First-principles data

formula	space group	functional	result
La3Rh2Ga4	C2/m	r²SCAN	product of resistivity and electron mean free path along the least favourable axis 27.2 ×10⁻¹⁶ Ω m²
BaSn2Ge2 (barium tin germanide)	I4/mmm, #139	r²SCAN	product of resistivity and electron mean free path along the least favourable axis 33.2 ×10⁻¹⁶ Ω m²
Zr3Ru	Immm	r²SCAN	product of resistivity and electron mean free path along the least favourable axis 13.7 ×10⁻¹⁶ Ω m²
MnFe2CuN (manganese iron copper nitride)	P4/mmm, #123	r²SCAN	product of resistivity and electron mean free path along the least favourable axis 22.0 ×10⁻¹⁶ Ω m²; transport spin polarisation 43 %
La4Pd intermetallic	I4/m, #87	r²SCAN	product of resistivity and electron mean free path along the least favourable axis 20.2 ×10⁻¹⁶ Ω m²
Ca3Mg4Ge4 (calcium magnesium germanide)	Immm, #71	r²SCAN	product of resistivity and electron mean free path along the least favourable axis 311 ×10⁻¹⁶ Ω m²
La6SnGe	P4/mmm	r²SCAN	product of resistivity and electron mean free path along the least favourable axis 12.3 ×10⁻¹⁶ Ω m²; transport spin polarisation 1 %
Ti4Mn5Al intermetallic	P4/mmm, #123	r²SCAN	product of resistivity and electron mean free path along the least favourable axis 33.8 ×10⁻¹⁶ Ω m²; transport spin polarisation -34 %
NbAs (niobium arsenide)	P-6m2, #187	r²SCAN	product of resistivity and electron mean free path along the least favourable axis 67.9 ×10⁻¹⁶ Ω m²
Pd6Ge2Sb	P-62m, #189	r²SCAN	product of resistivity and electron mean free path along the least favourable axis 23.9 ×10⁻¹⁶ Ω m²
Sr2Au4In3	Cmce	r²SCAN	product of resistivity and electron mean free path along the least favourable axis 24.2 ×10⁻¹⁶ Ω m²
HfTiN2	R-3m	r²SCAN	product of resistivity and electron mean free path along the least favourable axis 8.72 ×10⁻¹⁶ Ω m²
AgAu3Sn2 intermetallic	Cmcm, #63	r²SCAN	product of resistivity and electron mean free path along the least favourable axis 16.7 ×10⁻¹⁶ Ω m²
BaAu2Sn4 intermetallic	P4_2/mnm, #136	r²SCAN	product of resistivity and electron mean free path along the least favourable axis 22.4 ×10⁻¹⁶ Ω m²
NiCu3 intermetallic	Pnma, #62	r²SCAN	product of resistivity and electron mean free path along the least favourable axis 10.4 ×10⁻¹⁶ Ω m²
LaWC2 (lanthanum tungsten carbide)	Pnma, #62	r²SCAN	product of resistivity and electron mean free path along the least favourable axis 34.9 ×10⁻¹⁶ Ω m²
Sc2MgAu3 intermetallic	P4/mmm, #123	r²SCAN	product of resistivity and electron mean free path along the least favourable axis 11.6 ×10⁻¹⁶ Ω m²
Ba2Cu2Zn15	R-3m	r²SCAN	product of resistivity and electron mean free path along the least favourable axis 20.1 ×10⁻¹⁶ Ω m²
Li9Al4Sn5 intermetallic	P-3m1, #164	r²SCAN	product of resistivity and electron mean free path along the least favourable axis 31.5 ×10⁻¹⁶ Ω m²
MoZnGa2 intermetallic	I4/mmm, #139	r²SCAN	product of resistivity and electron mean free path along the least favourable axis 61.8 ×10⁻¹⁶ Ω m²
Ca2PdZn intermetallic	P4/mmm, #123	r²SCAN	product of resistivity and electron mean free path along the least favourable axis 13.5 ×10⁻¹⁶ Ω m²
PdAg2F	P-6m2	r²SCAN	product of resistivity and electron mean free path along the least favourable axis 80.6 ×10⁻¹⁶ Ω m²
Ti2AgN	R-3m	r²SCAN	product of resistivity and electron mean free path along the least favourable axis 60.9 ×10⁻¹⁶ Ω m²
SnSb7 (tin antimonide)	Pm, #6	r2SCAN+rVV10	product of resistivity and electron mean free path along the least favourable axis 39.2 ×10⁻¹⁶ Ω m²